Computed values

| Formula | Symmetry | System | Functional | Remark | Result | experiment |
|---|---|---|---|---|---|---|
| InGaZnO4 | R3m, no. 160 | - | LDA | - | lattice constant a 3.286 Å; lattice constant c 25.54 Å; density 6.549 g/cm³; mean distance to the nearest neighbour 1.965 Å | InGaZnO4 (R-3m): density = 6.1 g/cm³ (single crystal, epitaxial film, X-ray reflectivity) |
| MgPb2Zn5Te8 | P3m1, no. 156 | - | PBEsol | - | hole mass (harmonic mean over directions) 0.511 m_e | - |
| Ca2PI | R-3m | +1.2% uniaxial strain along [11-20] | PBE | doubtful | mean electron mass 0.49 electron masses | - |
| Hf2ZrTaSi4 | Pmm2, no. 25 | - | PET-MAD-S 1.6 (machine-learned potential) | - | volume 17 Å³ per atom | - |
| ThTi2O6 | C2/m, no. 12 | +3% uniaxial strain along [001] | LDA | - | hole mass (harmonic mean over directions) 1.407 m_e | - |
| Pb2HfTiO6 | P4mm, no. 99 | - | GW (G₀W₀@PBEsol) | - | computed band gap 3.0 eV | - |
| Zr2PbSiO8 | I-4m2, no. 119 | +2.4% uniaxial strain along [001] | PBEsol | - | energy relative to the unstrained cell 6.563 meV/atom; uniaxial stress, positive in tension 6.989 GPa | - |
| WSbF | P-6m2, no. 187 | - | LDA (VWN) | - | computed band gap 0.0 eV | - |
| InNbS4 | P-6m2, no. 187 | - | r2SCAN+rVV10 | - | density of states within about 0.2 eV of the Fermi level 0.921 states/eV per atom | - |
| Mn4Ir3RhSi4 | Pm, no. 6 | -0.8% uniaxial strain along [010] | PBE | - | density of states within about 0.4 eV of the Fermi level 0.514 states/eV per atom; spin polarisation near the Fermi level -16.81 %; largest spin moment on one atom 3.385 μB; energy relative to the unstrained cell 0.479 meV/atom; uniaxial stress, positive in tension -1.392 GPa | - |
| BaSb2O6 | P-31m | -0.8% biaxial strain in the (0001) plane | PBEsol | - | energy relative to the unstrained cell 1.649 meV/atom; mean in-plane stress, positive in tension -2.016 GPa | - |
| PdNiAuZn | P4_222, no. 93 | - | PBE | - | volume 14 Å³ per atom | - |
| SrRh3Co3As4 | P-6m2 | - | PBE | - | largest spin moment on one atom 0.270 μB | - |
| Fe3CoPt4Mn4 | Pmm2, no. 25 | - | PBEsol | - | computed band gap 0.0 eV | - |
| MgPb | P6_3/mmc, no. 194 | on the lattice of PtPb | r2SCAN | - | density of states within about 0.2 eV of the Fermi level 0.410 states/eV per atom; mean Fermi velocity 8.879 10⁵ m/s | - |
| VF2 | P4_2/mnm, no. 136 | +1% biaxial strain in the (001) plane | PBE+U | - | mean electron mass 0.54 electron masses | - |
| Zn3TlPAs2 | P-6m2 | -1% biaxial strain in the (0001) plane | r2SCAN | - | lattice constant a 3.913 Å; lattice constant c 11.27 Å; density 6.459 g/cm³; mean distance to the nearest neighbour 2.493 Å; shortest distance from P to its first shell of neighbours 2.259 Å; longest distance from P to its first shell of neighbours 2.407 Å | - |
| TaNbC2 | Cm, no. 8 | -1.5% uniaxial strain along [100] | PET-MAD-S 1.6 (machine-learned potential) | - | volume 11 Å³ per atom | - |
| Ca3ZnCu2O6 | P2/m | - | SevenNet-0 (machine-learned potential) | without LO-TO splitting | top optical phonon 594 cm⁻¹ | - |
| FeIr6Pt | P4/mmm, no. 123 | - | PBEsol | - | net moment 0.3 μB per atom | - |
| Mg4Zn3O7 | C2/m, no. 12 | C2/m order with 48% unlike pairs | PBE+D3 | doubtful: it includes the strain energy of another functional's geometry | energy relative to the Cm order 0.552 meV/atom | - |
| HfTi3O8 | C2/m | - | GW (G₀W₀@PBE) | - | computed smallest direct gap 3.324 eV | - |
| Ba3ZrHf2O9 | P-3m1, no. 164 | - | MACE-MPA-0 (machine-learned potential) | - | shear modulus (Hill average) 92.86 GPa; Young's modulus (Hill average) 232.5 GPa; elastic constant C11 276.5 GPa; elastic constant C12 92.39 GPa; elastic constant C13 99.06 GPa; elastic constant C33 269.6 GPa | - |
| TaMoSe4 | - | ultrathin sheet, -2.4% biaxial strain in its plane | PBEsol | - | mean distance to the nearest neighbour 2.534 Å; height between the outermost atoms 3.418 Å; shortest distance from Ta to its first shell of neighbours 2.545 Å; longest distance from Ta to its first shell of neighbours 2.555 Å | - |